PbCdSnSe3 in P3m1 by MVS => hole mass (harmonic mean over directions) 0.399 m_e
Cu₂SbTe in #187 by DFT-PBEsol => density of states within about 0.2 eV of the Fermi level 0.448 states/eV per atom, Drude plasma energy (mean over directions) 7.500 eV, Drude plasma energy (in the basal plane) 7.186 eV, Drude plasma energy (along c) 8.091 eV, resistivity times mean free path, ρλ (mean over directions) 9.000 10⁻¹⁶ Ω m², resistivity times mean free path, ρλ (in the basal plane) 9.688 10⁻¹⁶ Ω m²
Fe₃MoSi₂ in #123, uniaxially strained by +0.8% along [001] by DFT-PBEsol => volume 11.0 Å³/atom
Au₄AgZr in #216 by MACE-MPA-0 (machine-learned potential) => volume 19.1 Å³/atom
cadmium pyroantimonate (Cd₂Sb₂O₇) in #227 by DFT-r2SCAN (remark: doubtful: two programs disagree under PBEsol) => static dielectric constant 13.3
Ga₂Ta₃ in #127 by DFT-PBEsol => bulk modulus 202 GPa
Ga₂CuAuTe₃Se in #8 by HISS => hole mass (harmonic mean over directions) 0.175 m_e, energy of mixing from AuCuGa2Te4 and AuCuGa2Se4 in the I-42m structure 12.07 meV/atom
Ba₆Te₂S₃Se in #5 by DFT-HSE06 => calculated smallest direct gap 2.776 eV